A-site-ordered perovskite V4Mn3CaO12, Se substitutional on O, substituted fraction x = 1/24 by DFT (r2SCAN) → mean density of states in a window of roughly ±0.4 eV centred on EF 0.285 states/eV per atom, spin polarization ratio near the Fermi energy 99.94 %, net spin magnetic moment per cell 38 Bohr magnetons, max. atomic spin moment ms 4.183 Bohr magnetons
Ni7Ge2Si (100) (I4/mmm, No. 139), film 7.2 angstroms in thickness by DFT (LDA) → WF 4.66 eV
ZnTa2O6 (zinc tantalate) (P4_2/mnm, No. 136) by MACE-MPA-0+D3(BJ) (machine-learned potential) → GH 84.27 GPa, Hill-averaged Young's modulus 220.3 GPa, c11 238.3 GPa, c12 156.2 GPa, c13 141.7 GPa, c33 388.6 GPa
rhombohedral molybdenum diboride, S substitutional on B (site 2 of 2), substituted fraction x = 1/16 by r²SCAN+SOC (remark: doubtful: it includes the strain energy of another functional's geometry) → substitution energy E_sub 6.04 eV
CoRhNb2 (P4/mmm, No. 123) by r²SCAN-L → theoretical energy gap 0.00 eV
Mg2PtSn (P63/mmc) by r²SCAN+SOC → mean density of states in a window of roughly ±0.2 eV centred on EF 0.182 states/eV per atom
RhAsP (010) (P2_1/c, No. 14), film 11.8 angstroms in thickness by HSEsol → ionization potential 5.27 eV
BiUTe (001) (P4/nmm, No. 129), film 8.9 angstroms in thickness by DFT (r2SCAN) → WF 4.46 eV
InIr2Ti (I4/mmm, No. 139), neutral In antisite on the Ti site, supercell of 32 atoms by DFT (r2SCAN) (remark: doubtful: the average over energy may be far from the value at the Fermi level itself, and can even change the other way) → mean density of states in a window of roughly ±0.4 eV centred on EF 0.284 states/eV per atom
V2BaF6 (P-31m, No. 162), neutral H at an interstitial site, supercell of 27 atoms by DFT (r2SCAN) (remark: not the ground state) → largest atomic shift in the host crystal 1.934 Å
AgAuRhY (Pmmm, No. 47) by DFT (PBEsol) (remark: doubtful) → mean density of states in a window of roughly ±0.4 eV centred on EF 0.192 states/eV per atom
Ni2YMgSi2 (10-10) (P-3m1, No. 164), film 7.0 angstroms in thickness by r²SCAN+rVV10 (remark: doubtful: it includes the strain energy of another functional's geometry) → E_surf 2.25 J/m^2
GaNiIrMg (F-43m, No. 216) by DFT (r2SCAN) → mean density of states in a window of roughly ±0.4 eV centred on EF 0.389 states/eV per atom
HfO2 (hafnium dioxide) (P4_2/nmc, No. 137), (100) facet, film 7.1 angstroms in thickness by DFT (r2SCAN) (remark: doubtful: the cells may differ in a second way, such as a distortion that only some of them made, so their differences needn't come from the stated change) → mean nearest-neighbor separation 2.004 Å, film thickness t from the outermost nuclear positions 5.618 Å, minimum interatomic distance 1.990 Å
GaInAuCa (C2/m, No. 12) by DFT (r2SCAN) → mean density of states in a window of roughly ±0.2 eV centred on EF 0.289 states/eV per atom
WLuO4 (C2/c, No. 15) by DFT (r2SCAN) → lattice parameter a 6.716 Å, length of lattice vector b 10.84 Å, length of lattice vector c 5.022 Å, mass density 9.943 g/cm^3, mean nearest-neighbor separation 1.965 Å, conventional unit-cell parameter β 129.4 degrees
Sc2HfIr2 (P-3m1), neutral Hf-on-Ir antisite, 45-atom cell by hybrid DFT (HSE06) → mean density of states in a window of roughly ±0.4 eV centred on EF 0.507 states/eV per atom
Ca5ZnO6 (C2/m), (010) surface, 10.0 Å film by HISS → electron affinity (EA) 0.98 eV
AlRu2Ta3 (P4/mmm, No. 123) by OFR2 → mean density of states in a window of roughly ±0.2 eV centred on EF 0.656 states/eV per atom
NbTaLa2O8 (C2, No. 5) by DFT (PBEsol) → mean atomic volume 13.5 A^3/atom
Al2Ga3P5 (100) (C2, No. 5), film 8.6 angstroms in thickness by DFT (PBEsol) → theoretical energy gap 0.89 eV
Ni8In (I4/mmm) by BEEF-vdW → mean density of states in a window of roughly ±0.2 eV centred on EF 1.507 states/eV per atom, spin polarization ratio near the Fermi energy -67.61 %, max. atomic spin moment ms 0.458 Bohr magnetons
Ni5Ti, (010) slab, approx. thickness 10 Å, Cu instead of the outermost Ni by BEEF-vdW → WF 4.79 eV
NbPdZn2 (P4/mmm), (110) surface, 6.1 Å film by DFT (r2SCAN) (remark: doubtful) → mean density of states in a window of roughly ±0.2 eV centred on EF 0.753 states/eV per atom
RhIrTiMg (F-43m, No. 216), Pt substitutional on Rh, substituted fraction x = 1/8 by DFT (r2SCAN) → mean density of states in a window of roughly ±0.4 eV centred on EF 0.379 states/eV per atom
Zr2TaRh (P4/mmm), neutral Zr-on-Ta antisite, 32-atom cell by optB88-vdW → mean density of states in a window of roughly ±0.4 eV centred on EF 0.924 states/eV per atom
Zn2GeO4 (zinc orthogermanate) (I4_1/amd, No. 141), Bi substitutional on Ge, substituted fraction x = 1/4 by DFT (r2SCAN) → substitution energy E_sub 3.19 eV
GeSi3C3Sn (C2, No. 5), neutral Sn antisite on the Si site (next to 2 C), supercell size: 32 atoms, reference: pure elements by hybrid DFT (HSE06) → formation energy E_f 2.28 eV
La2NiCuO6 (R-3), (11-20) surface, 5.4 Å film by hybrid DFT (HSE06) (remark: doubtful) → theoretical energy gap 0.97 eV
BiAl2SbO8 (Cmmm, No. 65), neutral Al vacancy, supercell of 24 atoms by hybrid DFT (HSE06) → theoretical largest Eg near the Fermi energy 0.820 eV, theoretical electronic gap between occupied and empty levels 0.421 eV, net spin magnetic moment per cell 3 Bohr magnetons, max. atomic spin moment ms 0.690 Bohr magnetons
Ga3NiY3Si2 (P31m, No. 157) by DFT (r2SCAN) → mean density of states in a window of roughly ±0.4 eV centred on EF 0.415 states/eV per atom
La8Sb5S3 (R-3m, No. 166) by DFT (PBEsol) → mean density of states in a window of roughly ±0.4 eV centred on EF 0.398 states/eV per atom, GH 35.75 GPa, Hill-averaged Young's modulus 90.85 GPa, c11 111.3 GPa, c12 35.32 GPa, c13 52.16 GPa